We ran RPBE//rev-vdW-DF2 on the reaction Mo((CH3)3CN)2Cl2* + BH2* → Mo((CH3)3CN)2Cl* + BH2Cl* on Mo(110) (remark: this method puts whole depositions too far uphill) and found that its reaction energy with each species adsorbed separately is 0.71 eV. We ran RPBE//rev-vdW-DF2 on the reaction IrF6* + AlCl3* → IrF5* + AlCl3F* on Al/Ir-terminated IrAl(110) (remark: this method puts whole depositions too far uphill; the surface itself rearranges) and found that its reaction energy with each species adsorbed separately is -2.53 eV. We ran optB88-vdW//rev-vdW-DF2 on the reaction Co(tmeda)Cl2* + SiCl3* → Co(tmeda)Cl* + SiCl4* on Co/Si-terminated CoSi(100) (tmeda: tetramethylethylenediamine) (remark: this method puts whole depositions too far uphill) and found that its reaction energy with each species adsorbed separately is 1.43 eV. When the reaction O-H* + Ru(EtCp)(NC4H4) → O-Ru(NC4H4)* + EtCpH (Ru(EtCp)(NC4H4) = (ethylcyclopentadienyl)(pyrrolyl)ruthenium) on a-TiO2 with an OH site density of 4.1 sites/nm² (cell footprint 1.46 nm²) is calculated with r²SCAN+rVV10 (remark: not checked against measurements; one patch of a glass that a learned potential made), the reaction energy from the separated reactants to the adsorbed products is -0.08 eV. We ran r²SCAN+rVV10 on the reaction N-H* + Mo(C6H6)2 → N-Mo(C6H6)(C6H6·H)* on β-Si3N4(0001) surface terminated with 6.0 OH nm⁻² and 6.0 NH nm⁻² (cell footprint 1.50 nm²) (remark: not checked against measurements; a structure isn't fully relaxed; the path runs on past a lower product; the path was followed in a higher electronic state; the slab has a lower form) and found that its reaction energy from the separated reactants to the adsorbed products is 1.62 eV. We ran optB88-vdW//rev-vdW-DF2 on the Al(CH3)3F* → Al(CH3)2F* + CH3* step on the Al-terminated (110) facet of γ-TiAl (remark: this method puts whole depositions too far uphill) and found that its reaction energy with each species adsorbed separately is -0.26 eV. We ran r²SCAN+rVV10//rev-vdW-DF2 on the reaction Mo((CH3)3CN)(N(CH3)2)* → Mo((CH3)3CN)* + N(CH3)2* on Si-terminated Mo3Si(110) (remark: this method puts whole depositions too far uphill) and found that its reaction energy with each species adsorbed separately is 0.27 eV. When the ligand transfer O* + SOCl2 → O-SOCl* + Cl*, which hands Cl to a top Mo atom (originally bonded to 6 O) on α-MoO3 (010), clean surface (simulation cell with a 1.29 nm² cross-section parallel to the surface) is calculated with r²SCAN+rVV10 (remark: not checked against measurements; the ligand ends on another atom; the slab may be too thin), the lowest reaction energy found among the sites, separated reactants to product is 0.46 eV. We ran r²SCAN+rVV10 on the reaction MoOCl4 → MoOCl3* + Cl* on adsorbate-free amorphous HfO2 (cell footprint 1.19 nm²) (remark: not checked against measurements; one patch of a glass that a learned potential made; other bonds change too) and found that its reaction energy from the separated reactants to the adsorbed products is -3.52 eV. When the reaction [CH3O3S]* + Ru(EtCp)2 → EtCp* + [CH3O3S]Ru(EtCp) (Ru(EtCp)2 = bis(ethylcyclopentadienyl)ruthenium) at a full inhibitor layer of methanesulfonic acid (bound by MeSO3H + OH* → CH3SO3* + H2O; 3.4 per nm²), less one molecule per cell, on a-SiO2 with an OH site density of 4.1 sites/nm² (cell footprint 1.45 nm²) is calculated with optB88-vdW//r²SCAN+rVV10 (remark: not checked against measurements; one patch of a glass that a learned potential made; the slab has a lower form), the reaction energy from the separated reactants to the adsorbed products is 1.65 eV and the E(separated products) − E(separated reactants) is 2.53 eV. When the reaction O-H* + HfCl4 → O-HfCl3* + HCl (first ligand exchange) on Ta2O5 (amorphous, OH coverage 4.7 nm⁻²) (calculated in a cell of 1.27 square nanometers) is calculated with RPBE//r²SCAN+rVV10 (remark: not checked against measurements; one patch of a glass that a learned potential made; other bonds change too), the net energy change from isolated reactants to isolated products is -0.27 eV and the energy cost of releasing the product molecule from the surface into the gas phase is 0.16 eV. We ran r²SCAN+rVV10//rev-vdW-DF2 on iodine transfer from adsorbed Ta(NH2)I2 to the N-terminated ε-TaN(10-11) surface to form adsorbed Ta(NH2)I (remark: this method puts whole depositions too far uphill) and found that its reaction energy with each species adsorbed separately is -0.60 eV. We ran RPBE//rev-vdW-DF2 on AlHCl(a) → AlH(a) + Cl(a) on the Co(0001) facet (remark: this method puts whole depositions too far uphill) and found that its reaction energy with each species adsorbed separately is -0.16 eV. We ran optB88-vdW//rev-vdW-DF2 on the reaction Al(Me-amd)(C2H5)* → Al(C2H5)* + Me-amd* on Al-terminated θ-CuAl2(001) (Me-amd: N,N'-dimethylacetamidinate) (remark: this method puts whole depositions too far uphill) and found that its reaction energy with each species adsorbed separately is 0.35 eV. When the reaction TiCpNCl* → TiCpN* + Cl* on N/Ti-terminated TiN(100) is calculated with RPBE//rev-vdW-DF2 (remark: this method puts whole depositions too far uphill), the reaction energy with each species adsorbed separately is 0.65 eV. We ran rev-vdW-DF2 on the reaction SiCl* → Cl* + Si* on Si/Ti-terminated C54-TiSi2(131) (axes a < b < c) (remark: not checked against measurements) and found that its reaction energy with each species adsorbed separately is -1.02 eV. When the reaction RuOF4* + AlH3* → AlH3F* + RuOF3* on Ru(0001) is calculated with optB88-vdW//rev-vdW-DF2 (remark: this method puts whole depositions too far uphill), the reaction energy with each species adsorbed separately is -2.27 eV. We ran r²SCAN+rVV10 on the reaction Hf(NMe2)4 → Hf(NMe2)3* + NMe2* (Hf(NMe2)4 = tetrakis(dimethylamido)hafnium) at a full inhibitor layer of pyridine (bound by pyridine → C5H4N* + ½ H2; 4.7 per nm²) on bare W(110) (1.48 nm² cell) (remark: not checked against measurements; the inhibitors move aside, over an unknown barrier) and found that its reaction energy from the separated reactants to the adsorbed products is 1.28 eV. When the reaction Al(CH3)* → Al* + CH3* on Al-terminated Al3Ti(110) is calculated with rev-vdW-DF2 (remark: this method puts whole depositions too far uphill), the reaction energy with each species adsorbed separately is 0.54 eV. When CH2CHCHC(a) → CHCHCHC(a) + H(a) on the Ni(111) facet is calculated with optB88-vdW//rev-vdW-DF2 (remark: not checked against measurements), the reaction energy with each species adsorbed separately is 0.10 eV. When the reaction Si(CH3)3(N(C(CH3)(NCH3))(CH3))* → Me-amd* + Si(CH3)3* on Ir(111) (Me-amd: N,N'-dimethylacetamidinate) is calculated with optB88-vdW//rev-vdW-DF2 (remark: not checked against measurements), the reaction energy with each species adsorbed separately is -1.07 eV. We ran rev-vdW-DF2 on CHCHC(a) → CCHC(a) + H(a) on the Rh(111) surface with a preadsorbed oxygen density of 7.9 atoms/nm² (1.01 nm² of surface per periodic cell) (remark: not checked against measurements; the layer rearranges into a higher form than its reference, and a lower one may exist; the search may have missed a lower arrangement of the layer) and found that its reaction energy with each species adsorbed separately is 0.63 eV. When the reaction O-H* + Hf(NEtMe)4 → O-Hf(NEtMe)3* + HNEtMe (Hf(NEtMe)4 = tetrakis(ethylmethylamido)hafnium) on hydroxylated monoclinic ZrO2(-111) with 4.5 bridging OH nm⁻² (cell footprint 1.33 nm²) is calculated with optB88-vdW//r²SCAN+rVV10 (remark: not checked against measurements), the reaction energy from the separated reactants to the adsorbed products is -4.40 eV, the E(separated products) − E(separated reactants) is -2.94 eV and the byproduct desorption energy, E_des is 1.45 eV. We ran optB88-vdW//rev-vdW-DF2 on the Cl-elimination step SiClOCH(CH2N(CH3)2)(CH3)(ad) → SiOCH(CH2N(CH3)2)(CH3)(ad) + Cl(ad) on the Ni/Si termination of NiSi(111) (remark: not checked against measurements) and found that its reaction energy with each species adsorbed separately is -0.60 eV. We ran r²SCAN+rVV10//rev-vdW-DF2 on CHNH2(a) → CHNH(a) + H(a) on Ti5Si3(0001)-Si/Ti (remark: not checked against measurements; run without spin, with rev-vdW-DF2's change with spin added; the program warned about an electronic state) and found that its reaction energy with each species adsorbed separately is -1.79 eV. We ran RPBE//r²SCAN+rVV10 on the etch step (*Si)GeCl3 + Cl(g) → *Si• + GeCl4(g) (Cl• breaking the last Ge-Si back bond, from the Ge side) on (111) surface of silicon with one H atop every top-layer Si atom (simulation cell with a 1.15 nm² cross-section parallel to the surface) (remark: not checked against measurements; its electronic state is in doubt; without the halogen atom's spin-orbit coupling) and found that its reaction energy with products still adsorbed, relative to the separated reactants is -1.22 eV. When the reaction CHNCH* → HCN* + CH* on Al/Co-terminated CoAl(110) is calculated with r²SCAN+rVV10//rev-vdW-DF2 (remark: not checked against measurements; the slab's lower magnetic state isn't used), the reaction energy with each species adsorbed separately is -1.57 eV. When the etch step HBr(g) → Br (on 1 Ru) + H (on 1 O) (HBr splitting its H-Br bond, starting over Ru and O) on RuO2 (110) surface, no adsorbates (simulation cell with a 1.18 nm² cross-section parallel to the surface) is calculated with r²SCAN+rVV10 (remark: not checked against measurements; r2SCAN+rVV10's magnetism here may be an artefact), the reaction energy from the separated reactants to the product is -2.36 eV. We ran rev-vdW-DF2 on Al(CH3)Cl(a) → Al(CH3)(a) + Cl(a) on the Cu(111) facet (remark: this method puts whole depositions too far uphill) and found that its reaction energy with each species adsorbed separately is 0.21 eV. When the reaction Si-CH3 + HF → Si-F + CH4 of one molecule with one Si-CH3 bond in porous OSG (SiCOH) with CH3/Si = 2/3 (Si27C18O45H54 cell) (at one 1.84 Å Si–C linkage selected for a low-energy final state, target Si bonded to 3 O and 1 C, leaving C to 3 H and 1 Si, with Si–C–X angles of 109°, 111° and 113°) is calculated with r²SCAN on r²SCAN+rVV10 geometries (remark: the same calculation in r2SCAN+rVV10 missed its lab check on reaction energies; the glass is a bond-switching model), the energy of reaction (referenced to the free gas and pristine glass, with the byproduct desorbed to the gas phase, negative when favorable) is -1.82 eV. We ran optB88-vdW//rev-vdW-DF2 on the reaction Si3H8* → SiH3SiHSiH3* + H* on Si-terminated CoSi2(111) precovered with 16.1 Si per nm² (1.12 nm² cell) (remark: not checked against measurements) and found that its reaction energy with each species adsorbed separately is -0.97 eV. When SiCl2SiCl3* dissociation to SiCl3* and SiCl2* on the Si termination of ZrSi2(021) (c < a < b setting) is calculated with rev-vdW-DF2 (remark: not checked against measurements), the reaction energy with each species adsorbed separately is -0.77 eV.